Relaxed structures from a DFT study of one H2S molecule on free-standing monolayer h-BN with a 16-atom hole (four rings, fused as in pyrene) whose 10 rim atoms each carry one H; the relaxed defect's two sides differ

They can include metastable forms, forms that only their symmetry keeps from distorting, and reference structures, such as a clean host or a free molecule. Many lattices were held, and may come from another functional. Learned potentials proposed many of the starting structures, and made any amorphous part.

A sheet (56 B, 12 H, 56 N and 1 S atoms), relaxed in r2SCAN+rVV10:
125
Lattice="19.9864 0 0 -9.9932 17.3087 0 0 0 14" pbc="T T F"
H 18.13 3.019 6.139
H 0.611 3.009 6.189
N -1.868 4.025 6.2
N 0.624 4.018 6.229
B -0.62 4.709 6.247
N 15.61 3.967 6.348
B 1.873 4.686 6.324
B 16.869 4.692 6.298
N -0.621 6.151 6.333
H -9.613 17.033 6.269
H 2.139 1.893 6.386
H 16.624 1.945 6.381
B 3.15 2.53 6.4
B 15.589 2.542 6.396
N 3.132 3.957 6.371
N 5.63 3.972 6.445
N 13.117 3.969 6.436
B 4.379 4.69 6.418
B 14.363 4.693 6.4
N -3.122 6.137 6.362
N 1.88 6.133 6.38
N 4.377 6.13 6.439
N 14.366 6.133 6.421
B -1.871 6.861 6.377
B 0.629 6.859 6.387
B 3.125 6.853 6.436
B 15.618 6.855 6.419
N -1.872 8.302 6.446
B 4.389 0.381 6.504
B 6.876 0.365 6.531
B 9.372 0.362 6.534
B 11.87 0.36 6.535
B 14.371 0.358 6.544
N 4.389 1.812 6.455
N 6.88 1.807 6.493
N 9.374 1.805 6.502
N 11.869 1.805 6.497
N 14.368 1.81 6.469
B 5.642 2.535 6.463
B 8.13 2.528 6.488
B 10.623 2.525 6.488
B 13.114 2.527 6.465
N 8.126 3.969 6.474
N 10.622 3.968 6.47
B 6.879 4.693 6.465
B 9.374 4.69 6.477
B 11.869 4.69 6.458
N 6.875 6.133 6.479
N 9.373 6.131 6.491
N 11.87 6.131 6.471
B 10.622 6.85 6.502
B 5.625 6.853 6.481
B 8.124 6.852 6.505
B 13.12 6.851 6.469
N -4.37 8.297 6.475
N 0.629 8.3 6.454
N 3.127 8.295 6.489
N 5.625 8.294 6.526
N 8.123 8.292 6.549
N 10.621 8.29 6.546
N 13.12 8.292 6.517
B -3.12 9.018 6.489
B -0.621 9.019 6.478
B 1.877 9.018 6.499
B 4.375 9.016 6.535
B 14.369 9.015 6.524
N -3.121 10.459 6.544
N -0.622 10.461 6.534
N 0.626 16.95 6.55
H -6.664 17.133 6.503
H 16.456 0.104 6.593
S 19.273 0.44 6.575
B 6.873 9.015 6.566
B 9.371 9.008 6.579
B 11.872 9.007 6.562
N 9.371 10.448 6.64
N 11.871 10.448 6.622
N -5.62 10.457 6.578
N 1.877 10.458 6.553
N 4.376 10.457 6.586
N 6.876 10.456 6.622
B -4.368 11.178 6.581
B -1.871 11.181 6.556
B 0.627 11.18 6.56
B 3.125 11.178 6.588
B 5.624 11.18 6.628
B 13.118 11.174 6.627
N -4.369 12.617 6.614
N -1.872 12.623 6.584
N 0.626 12.622 6.588
N 3.123 12.618 6.617
B -5.617 13.341 6.65
B -3.121 13.344 6.599
B -0.623 13.343 6.587
B 1.875 13.342 6.603
B 4.372 13.339 6.644
N -5.572 14.759 6.646
N -3.117 14.788 6.594
N -0.623 14.786 6.584
N 1.872 14.784 6.597
N 4.361 14.777 6.638
B -4.368 15.506 6.597
B -1.87 15.507 6.576
B 0.626 15.506 6.577
B 3.122 15.505 6.6
N 3.122 16.95 6.562
N 5.584 16.921 6.605
N -4.377 16.96 6.55
N -1.872 16.952 6.552
B 8.124 11.174 6.663
B 10.621 11.156 6.666
N -6.879 12.621 6.678
N 5.626 12.619 6.666
N 8.135 12.62 6.721
N 10.622 12.602 6.736
B 6.875 13.349 6.704
B 11.862 13.316 6.743
N 6.832 14.767 6.708
H -6.444 15.262 6.659
H 7.699 15.284 6.727
B 5.613 15.499 6.653
B 9.38 13.316 6.771
H -8.172 14.512 6.8
H 9.428 14.507 6.839
H 19.636 0.55 7.861

A sheet (56 B, 12 H, 56 N and 1 S atoms), relaxed in r2SCAN+rVV10:
125
Lattice="19.9864 0 0 -9.9932 17.3087 0 0 0 14" pbc="T T F"
H 0.629 2.995 6.004
H 18.128 2.996 6.016
N -1.862 4.002 6.093
N 0.633 4 6.091
B -0.615 4.687 6.135
H 2.15 1.869 6.241
B 1.883 4.666 6.214
B 16.875 4.669 6.222
H 16.632 1.92 6.307
B 3.162 2.507 6.287
B 15.597 2.517 6.341
N 3.14 3.934 6.266
N 15.618 3.943 6.289
B 4.388 4.667 6.345
N -3.115 6.113 6.303
N -0.614 6.127 6.252
N 1.888 6.11 6.3
B -1.864 6.837 6.314
B 0.637 6.836 6.313
B 4.397 0.355 6.436
N 4.396 1.787 6.373
N 14.377 1.787 6.438
B 5.65 2.511 6.403
B 13.123 2.503 6.439
N 5.638 3.948 6.389
N 8.133 3.945 6.448
N 13.125 3.945 6.411
B 6.887 4.669 6.431
B 11.877 4.665 6.444
B 14.371 4.669 6.364
N 4.385 6.107 6.385
N 14.374 6.109 6.394
B 3.133 6.83 6.378
B 15.625 6.831 6.384
N -1.865 8.277 6.398
N 0.637 8.276 6.397
N 3.135 8.271 6.449
B -0.614 8.995 6.429
H -6.656 17.107 6.425
B 6.883 0.341 6.492
B 9.38 0.338 6.507
B 11.879 0.336 6.512
B 14.38 0.335 6.53
N 6.887 1.783 6.451
N 9.381 1.781 6.478
N 11.877 1.781 6.474
B 8.137 2.503 6.458
B 10.63 2.501 6.468
N 10.629 3.944 6.457
B 9.382 4.665 6.464
N 6.883 6.108 6.458
N 9.38 6.106 6.489
N 11.877 6.106 6.466
B 5.633 6.829 6.452
B 8.131 6.828 6.502
B 10.629 6.826 6.506
B 13.127 6.827 6.46
N -4.363 8.272 6.454
N 5.633 8.27 6.513
N 13.127 8.268 6.52
B -3.113 8.994 6.459
B 1.885 8.994 6.455
B 4.382 8.992 6.514
B 14.376 8.991 6.521
N -3.113 10.435 6.524
N -0.615 10.436 6.494
N 1.884 10.434 6.518
B -1.864 11.157 6.528
B 0.635 11.156 6.524
B -1.863 15.483 6.548
N -4.371 16.936 6.508
N -1.865 16.928 6.521
N 0.634 16.926 6.526
N 3.131 16.926 6.544
H 16.464 0.089 6.609
N 8.13 8.267 6.558
N 10.629 8.266 6.563
B 6.881 8.991 6.571
B 9.378 8.984 6.599
B 11.879 8.983 6.579
N -5.612 10.432 6.586
N 4.383 10.432 6.575
N 6.883 10.431 6.637
B -4.361 11.154 6.578
B 3.133 11.154 6.567
B 5.631 11.155 6.633
N -4.361 12.593 6.613
N -1.864 12.598 6.56
N 0.633 12.597 6.557
N 3.131 12.594 6.601
B -3.114 13.319 6.583
B -0.615 13.319 6.558
B 1.883 13.318 6.58
B 4.38 13.316 6.642
N -5.565 14.735 6.643
N -3.11 14.764 6.571
N -0.615 14.762 6.556
N 1.88 14.76 6.576
N 4.37 14.754 6.638
B -4.362 15.482 6.575
B 0.634 15.482 6.552
B 3.13 15.481 6.587
N 5.594 16.899 6.614
N 9.379 10.424 6.672
N 11.879 10.424 6.65
B 8.131 11.15 6.693
B 10.629 11.132 6.704
B 13.126 11.149 6.651
N -6.871 12.595 6.709
N 5.633 12.594 6.677
B -5.609 13.317 6.661
B 6.882 13.323 6.735
N 6.838 14.742 6.748
H -6.438 15.236 6.657
B 5.621 15.477 6.671
N 8.143 12.596 6.761
N 10.63 12.577 6.786
B 9.389 13.292 6.82
B 11.871 13.292 6.791
H 7.709 15.247 6.786
H -8.161 14.486 6.862
H 9.438 14.485 6.891
H 0.62 0.478 7.326
S 19.29 0.586 7.562
H -0.573 1.849 7.996

A sheet (56 B, 12 H, 56 N and 1 S atoms), relaxed in r2SCAN+rVV10:
125
Lattice="19.9864 0 0 -9.9932 17.3087 0 0 0 14" pbc="T T F"
H 2.164 1.889 6.147
H 0.63 3.007 6.077
H 18.143 3.011 6.119
N 0.642 4.015 6.129
B 3.173 2.527 6.214
N -1.853 4.017 6.18
N 3.152 3.954 6.237
B -0.604 4.703 6.188
B 1.892 4.683 6.213
B 4.411 0.376 6.302
N 4.411 1.808 6.279
B 5.662 2.531 6.347
B 4.398 4.687 6.323
B 16.887 4.684 6.321
N -0.603 6.145 6.279
N 1.899 6.129 6.292
B -1.853 6.854 6.344
B 0.647 6.854 6.316
H -6.641 17.127 6.254
B 6.895 0.361 6.415
N 6.9 1.803 6.401
N 5.65 3.968 6.363
N 15.631 3.959 6.424
B 6.898 4.689 6.429
N -3.104 6.13 6.365
N 4.396 6.127 6.375
B 3.144 6.849 6.367
B 15.637 6.848 6.431
N -1.854 8.296 6.4
N 0.648 8.295 6.388
N 3.145 8.29 6.437
B -3.102 9.013 6.446
B -0.603 9.014 6.415
B 1.895 9.013 6.442
B -4.35 15.502 6.439
N -4.357 16.955 6.383
B 9.391 0.357 6.504
N 9.393 1.8 6.497
H 16.646 1.941 6.541
B 8.149 2.523 6.452
B 10.642 2.52 6.53
B 15.61 2.537 6.525
N 8.145 3.965 6.461
N 10.64 3.963 6.522
N 13.137 3.963 6.522
B 9.393 4.684 6.502
B 11.888 4.684 6.524
B 14.383 4.686 6.47
N 6.894 6.128 6.466
N 9.391 6.126 6.523
N 11.889 6.125 6.524
N 14.385 6.127 6.462
B 5.643 6.848 6.451
B 8.142 6.847 6.519
B 10.64 6.844 6.542
B 13.138 6.846 6.506
N -4.352 8.291 6.461
N 5.643 8.289 6.513
N 13.138 8.287 6.529
B 4.393 9.011 6.509
B 14.387 9.01 6.509
N -5.602 10.453 6.531
N -3.103 10.455 6.476
N -0.604 10.456 6.463
N 1.895 10.453 6.502
B -4.351 11.174 6.509
B -1.853 11.176 6.477
B 0.645 11.175 6.499
N -4.352 12.613 6.511
N -1.854 12.618 6.492
N 0.643 12.617 6.534
B -5.6 13.338 6.53
B -3.103 13.339 6.489
B -0.605 13.338 6.514
N -5.555 14.755 6.478
N -3.099 14.783 6.465
N -0.605 14.781 6.518
H -6.427 15.258 6.475
B -1.852 15.502 6.48
N -1.853 16.947 6.466
H -9.599 17.007 6.472
B 11.889 0.355 6.593
N 11.888 1.8 6.571
N 14.388 1.806 6.609
B 13.134 2.522 6.567
N 8.14 8.287 6.568
N 10.639 8.286 6.574
B 6.891 9.01 6.575
B 9.389 9.003 6.6
B 11.89 9.002 6.572
N 11.889 10.444 6.607
N 4.393 10.452 6.575
N 6.893 10.45 6.642
B 3.142 11.173 6.566
B 5.641 11.174 6.645
B 13.136 11.17 6.579
N -6.862 12.618 6.595
N 3.14 12.612 6.618
B 1.892 13.336 6.589
N 1.889 14.779 6.61
B 0.644 15.501 6.56
N 0.645 16.945 6.554
B 14.388 0.354 6.695
S 19.299 0.461 6.69
N 9.389 10.444 6.655
B 8.141 11.169 6.689
B 10.639 11.152 6.659
N 5.642 12.612 6.713
N 10.64 12.599 6.712
B 4.388 13.333 6.691
B 11.88 13.314 6.676
H -8.153 14.51 6.715
N 4.376 14.77 6.729
B 3.138 15.499 6.669
N 3.14 16.945 6.657
H 16.469 0.099 6.837
N 8.152 12.614 6.765
B 6.89 13.341 6.787
B 9.398 13.311 6.777
H 9.446 14.504 6.832
B 5.626 15.492 6.808
N 5.597 16.916 6.808
N 6.844 14.758 6.865
H 7.711 15.273 6.916
H -0.277 0.795 7.923
